Q: What does WC give for MoV2O8 (No. 35) (+1% biaxial strain in the (010) plane)?
A: The theoretical band gap is 0.72 eV.

Q: What does SevenNet-0 (machine-learned potential) give for Mn2Co5 (R-3m)?
A: The shear modulus (Hill average) is 92.07 GPa, the Young's modulus (Hill average) is 251.7 GPa, the elastic constant C11 is 524.7 GPa, the elastic constant C12 is 301.6 GPa, the elastic constant C13 is 187.4 GPa and the elastic constant C33 is 462.5 GPa.

Task: estimate the r2SCAN result for Mg2Co3Ga (R-3m).
Answer: net moment 0.70 μB/atom

Task: estimate the r2SCAN+rVV10 result for PbMgBa6O2 (No. 225) (-1% biaxial strain in the (001) plane).
Answer: density of states within about 0.2 eV of the Fermi level 0.862 states/eV per atom, energy relative to the unstrained cell 1.173 meV/atom and mean in-plane stress, positive in tension -0.602 GPa

Task: estimate the SG4 result for Ru6In5Sn (Cmmm).
Answer: volume 16.2 Å³/atom

Q: What does r2SCAN give for Mn5Te4 (No. 87)?
A: The density of states within about 0.2 eV of the Fermi level is 0.682 states/eV per atom, the spin polarisation near the Fermi level is 4.04 % and the largest spin moment on one atom is 3.259 μB.

Q: What does MS-PBEl give for Ga4N2PAs (No. 156)?
A: The energy of formation is -0.07 eV/atom.

Task: estimate the WC result for Zn4Te2SSe (Cm).
Answer: theoretical band gap 0.82 eV

Task: estimate the PBEsol result for ZnCu2GeTe3Se (No. 1) (P1 order with 42% unlike pairs).
Answer: energy relative to the Cm order with 50% unlike pairs 2.061 meV/atom

Q: What does SCAN give for Ge6SSe2Te3 (No. 12) (remark: doubtful: it includes the strain energy of another functional's geometry)?
A: The energy of formation is -0.09 eV/atom.

Q: What does r2SCAN+D3(BJ) give for LiH3NI (No. 4)?
A: The hole mass (harmonic mean over directions) is 1.133 m_e.

Task: estimate the r2SCAN result for Zr8Co2N (C2/m) (+1.2% uniaxial strain along [010]).
Answer: theoretical band gap 0.00 eV